DFT-PBE predicts that monoclinic Pb$_6$OTe$_5$ in C2/m ((001) biaxial strain, ε = +1.2%) has a d$_{max}$ from O to its first coordination shell of 2.257 Å and an out-of-plane strain ε$_⊥$ for the (001) orientation of -0.625 %.
DFT-PBEsol predicts that orthorhombic ordered Hf$_{0.5}$Ti$_{0.5}$OS in Cmmm has a d$_{max}$ from O to its first coordination shell of 2.115 Å.
DFT-PBEsol gives monoclinic TaNbO$_5$ in Pm ([001] axis strained uniaxially by +2%) a d$_{max}$ from O to its first coordination shell of 2.168 Å and an avg. transverse strain ε$_T$ of -0.885 %.
DFT-PBEsol predicts that orthorhombic perovskite BaTiO$_3$ ((010) biaxial strain, ε = -1%) has a d$_{max}$ from O to its first coordination shell of 1.967 Å and an out-of-plane strain ε$_⊥$ for the (010) orientation of 0.442 %.
DFT-PBEsol gives Y2TaNbO8 in C2 (-0.75% biaxial strain in the (100) plane) a d$_{max}$ from O to its first coordination shell of 1.945 Å and an out-of-plane strain ε$_⊥$ for the (100) orientation of 0.522 %.
DFT-r2SCAN predicts that monoclinic TiCu$_3$O$_4$ in P2/m (pressure: 4.5 GPa) has a d$_{max}$ from O to its first coordination shell of 2.003 Å and a volume strain ε$_V$ of -3.322 %.
DFT-PBE predicts that ScAlO3 in Cm (-1% biaxial strain in the (100) plane) has a d$_{max}$ from O to its first coordination shell of 2.160 Å and an out-of-plane strain ε$_⊥$ for the (100) orientation of 1.069 %.
DFT-PBE gives KBiZr2O6 in C2/m (+1.5% biaxial strain in the (010) plane) a d$_{max}$ from O to its first coordination shell of 2.108 Å and an out-of-plane strain ε$_⊥$ for the (010) orientation of -1.026 %.
DFT-PBEsol gives HfMoO5 in Pm (+1.5% biaxial strain in the (001) plane) a d$_{max}$ from O to its first coordination shell of 2.170 Å and an out-of-plane strain ε$_⊥$ for the (001) orientation of -0.587 %.
DFT-r2SCAN predicts that orthorhombic CaZn$_3$O$_4$ in Amm2 ((010) biaxial strain, ε = +1%) has a d$_{max}$ from O to its first coordination shell of 2.267 Å and an out-of-plane strain ε$_⊥$ for the (010) orientation of -1.120 %.
DFT-r2SCAN predicts that β-Y$_2$Si$_2$O$_7$ in C2/m ([001] axis strained uniaxially by +3%) has a d$_{max}$ from O to its first coordination shell of 1.639 Å and an avg. transverse strain ε$_T$ of -0.987 %.
DFT-PBE gives LaYTa2O8 in C2 (-0.75% biaxial strain in the (001) plane) a d$_{max}$ from O to its first coordination shell of 1.961 Å and an out-of-plane strain ε$_⊥$ for the (001) orientation of 0.685 %.
DFT-r2SCAN gives LuInTa2O8 in P2 (+1.5% biaxial strain in the (001) plane) a d$_{max}$ from O to its first coordination shell of 2.176 Å and an out-of-plane strain ε$_⊥$ for the (001) orientation of -1.264 %.
DFT-PBEsol predicts that orthorhombic Ti$_2$NbVO$_8$ in Pmmm ((100) biaxial strain, ε = +2%) has a d$_{max}$ from O to its first coordination shell of 2.048 Å and an out-of-plane strain ε$_⊥$ for the (100) orientation of -1.386 %.
DFT-r2SCAN predicts that Hf2N2O in C2/c (-1% biaxial strain in the (001) plane) has a d$_{max}$ from O to its first coordination shell of 2.305 Å and an out-of-plane strain ε$_⊥$ for the (001) orientation of 0.909 %.
DFT-PBE gives orthorhombic ZrSi$_2$O$_6$ in C222 ([100] axis strained uniaxially by -1%) a d$_{max}$ from O to its first coordination shell of 1.632 Å and an avg. transverse strain ε$_T$ of 0.345 %.
DFT-PBEsol gives orthorhombic TiTaO$_4$ in Cmmm (pressure: 7.5 GPa) a d$_{max}$ from O to its first coordination shell of 2.012 Å and a volume strain ε$_V$ of -3.076 %.
DFT-PBEsol gives orthorhombic Ba$_4$Ti$_2$PtO$_{10}$ in Cmce ([010] axis strained uniaxially by +1%) a d$_{max}$ from O to its first coordination shell of 2.040 Å and an avg. transverse strain ε$_T$ of -0.323 %.
DFT-PBEsol gives monoclinic AgCu$_7$O$_4$ in C2/m ((001) biaxial strain, ε = +1.5%) a d$_{max}$ from O to its first coordination shell of 1.852 Å and an out-of-plane strain ε$_⊥$ for the (001) orientation of -2.491 %.
DFT-PBE predicts that orthorhombic ordered Sn$_{0.5}$Ge$_{0.5}$O$_2$ in Cmmm ((001) biaxial strain, ε = +1%) has a d$_{max}$ from O to its first coordination shell of 2.133 Å and an out-of-plane strain ε$_⊥$ for the (001) orientation of -0.648 %.
DFT-PBE predicts that orthorhombic KLaTi$_2$O$_6$ in Amm2 has a d$_{max}$ from O to its first coordination shell of 2.088 Å.
DFT-r2SCAN predicts that monoclinic Mg$_5$Zn$_2$O$_7$ in C2/m ([010] axis strained uniaxially by +1.5%) has a d$_{max}$ from O to its first coordination shell of 2.143 Å and an avg. transverse strain ε$_T$ of -0.404 %.
DFT-PBE predicts that monoclinic ScTaO$_4$ in P2$_1$ ([100] axis strained uniaxially by +0.5%) has a d$_{max}$ from O to its first coordination shell of 2.233 Å and an avg. transverse strain ε$_T$ of -0.143 %.
DFT-PBE predicts that HfNbO4 in Pmmn (+1% biaxial strain in the (001) plane) has a d$_{max}$ from O to its first coordination shell of 2.075 Å and an out-of-plane strain ε$_⊥$ for the (001) orientation of -0.530 %.